[r2SCAN on HSE06 geometries] GaN, Si_Ga-V_Ga associate, charge +1, spin 3/2, about C1 symmetry, nucleus: N with 3 Ga at 1.92 to 1.94 Å, 3.6 Å from the atom with the most spin, mean of 2 alike (remark: a state with opposed spins is lower; the ground state is unsure): ¹⁴N NQCC = 3.93 MHz, ∫(ρ↑ − ρ↓) dV over the atom's Voronoi cell = 0.823 electrons
[r2SCAN on HSE06 geometries] beta-Si3N4 (P63/m), Al on Si's site next to a vacancy of N, charge -1, spin 1/2, on the N site with 3 Si at a mean 1.73 Å, about Cs symmetry, nucleus: N with 3 Si at 1.72 to 1.76 Å, 1.76 Å from the atom with the most spin, mean of 2 alike: ¹⁴N NQCC = -2.23 MHz, ∫(ρ↑ − ρ↓) dV over the atom's Voronoi cell = 0.043 electrons
[DD-PBE0 on HSE06 geometries] c-BN, Nᵢ defect, charge +1, spin 1, about D2d symmetry, nucleus: N with 4 B at 1.52 to 1.58 Å, 2.25 Å from the atom with the most spin, mean of 8 alike (remark: the sign means little, as η is near 1): ¹⁴N NQCC = -0.52 MHz
[r2SCAN on HSE06 geometries] baddeleyite-type HfO₂, Nᵢ-Nᵢ associate, charge +1, spin 1/2, about C1 symmetry, nucleus: N with 1 N at 1.31 Å, 1 O at 1.44 Å and 3 Hf at 2.31 to 2.64 Å, part of the defect, 1.31 Å from the atom with the most spin (remark: this charge is never the stable one): ¹⁴N NQCC = 5.67 MHz, ∫(ρ↑ − ρ↓) dV over the atom's Voronoi cell = 0.275 electrons
[r2SCAN on HSE06 geometries] AlN, Cᵢ defect, charge +3, spin 1/2, about C3v symmetry, nucleus: N with 4 Al at 1.83 to 1.91 Å, 3.41 Å from the atom with the most spin, mean of 3 alike (remark: this charge is never the stable one; a lower, rearranged state exists): ¹⁴N NQCC = 0.15 MHz, ∫(ρ↑ − ρ↓) dV over the atom's Voronoi cell = 0.006 electrons
[r2SCAN on HSE06 geometries] wurtzite ZnO (P63mc), N on O's site next to interstitial H, charge +1, spin 1/2, about Cs symmetry, nucleus: N with 1 H at 1.03 Å and 3 Zn at 1.98 to 2.30 Å, part of the defect and with the most spin (remark: the sign means little, as η is near 1): ¹⁴N NQCC = 3.85 MHz
[r2SCAN on HSE06 geometries] rutile GeO2 (P42/mnm), N on O's site next to a vacancy of O, charge +2, spin 1/2, about C2v symmetry, nucleus: N with 3 Ge at 1.86 to 2.11 Å, part of the defect and with the most spin: ¹⁴N NQCC = 2.56 MHz, ∫(ρ↑ − ρ↓) dV over the atom's Voronoi cell = 0.870 electrons
[r2SCAN on HSE06 geometries] sinoite (Si₂N₂O), Cu_Si defect, charge +1, spin 2, about C1 symmetry, nucleus: N with 2 Si at 1.74 to 1.75 Å and 1 Cu at 1.88 Å, 1.88 Å from the atom with the most spin: ¹⁴N NQCC = 2.21 MHz, ∫(ρ↑ − ρ↓) dV over the atom's Voronoi cell = 0.631 electrons
[r2SCAN on HSE06 geometries] alpha-Al₂O₃ (R3̄c), C_Al-N_O associate, charge +1, spin 1/2, about C1 symmetry, nucleus: N with 1 C at 1.33 Å and 2 Al at 2.05 to 2.13 Å, part of the defect and with the most spin (remark: this charge is never the stable one): ¹⁴N NQCC = -3.83 MHz, ∫(ρ↑ − ρ↓) dV over the atom's Voronoi cell = 0.576 electrons
[r2SCAN on HSE06 geometries] α-quartz SiO2 (P3221), B on Si's site next to N on O's site, charge 0, spin 1, about C1 symmetry, nucleus: N with 1 B at 1.63 Å and 1 Si at 1.78 Å, part of the defect and with the most spin (remark: the ground state is unsure; HSE06, which gave the structure, may spread the hole too far): ¹⁴N NQCC = -4.06 MHz, ∫(ρ↑ − ρ↓) dV over the atom's Voronoi cell = 1.702 electrons
[r2SCAN on HSE06 geometries] monoclinic ZrO₂, N_O-Hᵢ associate, charge +1, spin 1/2, on the O site with 3 Zr at a mean 2.09 Å, about C1 symmetry, nucleus: N with 1 H at 1.03 Å and 3 Zr at 2.21 to 2.37 Å, part of the defect and with the most spin (remark: this charge is never the stable one): ¹⁴N NQCC = 4.55 MHz, ∫(ρ↑ − ρ↓) dV over the atom's Voronoi cell = 0.721 electrons